Within HISS, O-deficient site (V_O) with 2 H added, close to the a-Al2O3/a-InGa3Zn2O8 interface (1.2 Å into the amorphous Al2O3 from interface 1) (remark: one site in one model; includes a wider rearrangement of the stack; not checked against measurements) is found to have a binding energy (positive if bound) relative to 2 free H atoms (charge +1 before and after) of 4.18 eV, a binding energy (positive if bound) relative to 2 free H atoms (charge 0 before and after) of 4.21 eV and a binding energy (positive if bound) relative to 2 free H atoms (Fermi level at the CBM of amorphous InGa3Zn2O8) of 5.10 eV. Within HISS, an O vacancy with added 2 H near the interface of amorphous SiO2 on amorphous InGaZnO4 (model 2) (3.2 Å into the amorphous InGaZnO4 from interface 1) (remark: one site in one model; a nearby site is lower; a lower state of another sort isn't counted; a lower structure may be missing; the passivant doesn't stay bonded at the defect; not checked against measurements) is found to have a binding energy (positive if bound) relative to 2 free H atoms (charge +2 before and after) of 6.32 eV. Within r²SCAN, O-deficient site (V_O) with 2 H added, close to the a-HfO2/a-In3GaZn2O8 interface (0.0 Å into the amorphous HfO2 from interface 2) (remark: one site in one model; includes a wider rearrangement of the stack; a lower structure may be missing; not checked against measurements) is found to have a binding energy (positive if bound) relative to 2 free H atoms (charge +2 before and after) of 5.02 eV. O-deficient site (V_O) with 2 H added, close to the a-Al2O3/a-InGaZnO4 interface (5.1 Å into the amorphous Al2O3 from interface 2) was studied in HISS (remark: one site in one model; includes a wider rearrangement of the stack; a lower structure may be missing; not checked against measurements), where its binding energy (positive if bound) relative to 2 free H atoms (charge +2 before and after) equals 4.91 eV and its binding energy (positive if bound) relative to 2 free H atoms (Fermi level at the CBM of amorphous InGaZnO4) equals 4.91 eV. Within r²SCAN, O-deficient site (V_O) with 2 H added, close to the a-Al2O3/a-InGaZn4O7 interface (0.2 Å into the amorphous Al2O3 from interface 1) (remark: one site in one model; not checked against measurements) is found to have a binding energy (positive if bound) relative to 2 free H atoms (charge 0 before and after) of 4.83 eV. Within HISS, O-deficient site (V_O) with 2 H added, close to the a-HfO2/a-InGaZn4O7 interface (0.9 Å into the amorphous InGaZn4O7 from interface 2) (remark: one site in one model; a nearby site is lower; a lower state of another sort isn't counted; not checked against measurements) is found to have a binding energy (positive if bound) relative to 2 free H atoms (charge +1 before and after) of 4.94 eV. an O vacancy with added 2 H near the interface of amorphous Al2O3 on bixbyite In2O3(001) (1.2 Å into the amorphous Al2O3 from interface 1) was studied in HISS (remark: one site in one model; a lower structure may be missing; not checked against measurements), where its binding energy (positive if bound) relative to 2 free H atoms (charge +2 before and after) equals 4.37 eV and its binding energy (positive if bound) relative to 2 free H atoms (Fermi level at the CBM of bixbyite In2O3) equals 4.37 eV. O-deficient site (V_O) with 2 H added, close to the a-HfO2/a-InGa3Zn2O8 interface (1.4 Å into the amorphous InGa3Zn2O8 from interface 1) was studied in r²SCAN (remark: one site in one model; includes a wider rearrangement of the stack; the passivant doesn't stay bonded at the defect; not checked against measurements), where its binding energy (positive if bound) relative to 2 free H atoms (charge 0 before and after) equals 4.30 eV. an O vacancy with added 2 H near the interface of amorphous HfO2 on amorphous InGaZnO4 (0.8 Å into the amorphous InGaZnO4 from interface 1) was studied in HSE (remark: one site in one model; a nearby site is lower; a lower state of another sort isn't counted; includes a wider rearrangement of the stack; a lower structure may be missing; not checked against measurements), where its binding energy (positive if bound) relative to 2 free H atoms (charge +2 before and after) equals 4.97 eV. Within r²SCAN, O-deficient site (V_O) with 2 H added, close to the a-HfO2/a-In2O3 interface (5.4 Å into the amorphous HfO2 from interface 1) (remark: one site in one model; a nearby site is lower; a lower state of another sort isn't counted; a lower structure may be missing; not checked against measurements) is found to have a binding energy (positive if bound) relative to 2 free H atoms (charge +2 before and after) of 5.19 eV.